Simulation summary

## tetragonal Ca2F2S (I4/mmm)
AFQMC results
energy of cohesion: 5.098 eV/atom

## trigonal Ba3Bi2 (P-3m1)
AFQMC results
energy of cohesion: 3.197 eV/atom

## CaCdH2O2F2 (Pm)
AFQMC results
energy of cohesion: 4.113 eV/atom

## rock-salt MgSe (Fm-3m)
AFQMC results
energy of cohesion: 3.589 eV/atom
experiment: MgSe (phase not stated): cohesive energy = 662 kJ/mol (heats of formation)

## rhombohedral Br (R-3m)
AFQMC results
energy of cohesion: 1.322 eV/atom
experiment: Br (solid, Cmce): cohesive energy = 1.22 eV per atom (0 K)

## NaCuC2 (P4/mmm)
AFQMC results
energy of cohesion: 4.701 eV/atom

## low-pressure BMg3N3
AFQMC results
energy of cohesion: 4.590 eV/atom

## tetragonal Ca2Cl2FH (P-4m2)
AFQMC results
energy of cohesion: 4.235 eV/atom

## tetragonal BeS (P4_2/mnm)
AFQMC results
energy of cohesion: 4.519 eV/atom
experiment: BeS (F-43m): cohesive energy = 200 kcal/mol (four-coordinate structure)

## orthorhombic BN (Fmm2)
AFQMC results
energy of cohesion: 6.778 eV/atom
experiment: BN (phase not stated): cohesive energy = 1299 kJ/mol (heats of formation)

## orthorhombic AgLi2PS2Se2 (Fmm2)
AFQMC results
energy of cohesion: 3.351 eV/atom

## tetragonal GeO4Sr2 (I4/mmm)
AFQMC results
energy of cohesion: 5.305 eV/atom

## BeCd2S3 (P-3m1)
AFQMC results
energy of cohesion: 3.112 eV/atom

## triclinic GaPSSe3 (P1)
AFQMC results
energy of cohesion: 3.271 eV/atom

## rhombohedral AgAlTe2 (R-3m)
AFQMC results
energy of cohesion: 3.088 eV/atom

## rhombohedral CsO2Tl (R-3m)
AFQMC results
energy of cohesion: 3.225 eV/atom

## trigonal CdCl2H2MgO2 (P3m1)
AFQMC results
energy of cohesion: 3.605 eV/atom

## tetragonal FH2Na2Rb (I4/mmm)
AFQMC results
energy of cohesion: 2.525 eV/atom

## trigonal AgAlS2 (P3m1)
AFQMC results
energy of cohesion: 4.006 eV/atom

## tetragonal Cl4K2Te (I4/mmm)
AFQMC results
energy of cohesion: 2.874 eV/atom

## tetragonal Cl4CsH2K (I422)
AFQMC results
energy of cohesion: 2.898 eV/atom

## monoclinic CsH2RbTe2 (Pm)
AFQMC results
energy of cohesion: 2.497 eV/atom

## AgBO2 (C2/c)
AFQMC results
energy of cohesion: 5.219 eV/atom

## trigonal Al3As3InP (P3m1)
AFQMC results
energy of cohesion: 3.785 eV/atom